Calculated properties

We ran r²SCAN+rVV10 on Cs₆CdTe₄ in P6₃mc, #186 and found that its largest squared coupling factor of the longitudinal thickness mode is 15.1 %, its maximum longitudinal piezoelectric stress coefficient is 0.38 C/m2 and its max. clamped-film piezoelectric constant e31,f is 0.53 C/m2. We ran r²SCAN+rVV10 on zinc blende table salt and found that its largest squared coupling factor of the longitudinal thickness mode is 12.9 %, its d_33,max is 34.6 pC/N, its maximum longitudinal piezoelectric stress coefficient is 0.34 C/m2, its maximum longitudinal piezoelectric voltage coefficient is 719.8 mV m/N, its d_h is 0.0 pC/N and its largest shear piezoelectric strain constant is 60.0 pC/N. We ran r²SCAN on Dy₃CuGeS₇ in P6₃, #173 and found that its largest squared coupling factor of the longitudinal thickness mode is 24.8 %, its d_33,max is 64.6 pC/N, its maximum longitudinal piezoelectric stress coefficient is 1.76 C/m2, its max. clamped-film piezoelectric constant e31,f is 1.88 C/m2, its maximum longitudinal piezoelectric voltage coefficient is 238.3 mV m/N and its highest thin-film figure of merit for energy harvesting (e31,f²/ε) is 17.8 GPa. We ran r²SCAN on potassium nitrite (KNO₂) in Cm, #8 and found that its largest squared coupling factor of the longitudinal thickness mode is 4.5 % and its maximum longitudinal piezoelectric stress coefficient is 0.18 C/m2.